Calculated properties

CsYCrCl6 in C2; r2SCAN+U+rVV10; energy separation to the next valence band of the same spin 0.92 eV; energy spacing ΔE between the α- and β-spin valence-band tops 2.44 eV
Cd3AsI3 in Pm; r2SCAN+rVV10; mean atoms-in-molecules (AIM) basin volume for Cd 24.1 Å^3; mean atoms-in-molecules (AIM) basin volume for As 33.2 Å^3; mean atoms-in-molecules (AIM) basin volume for I 49.8 Å^3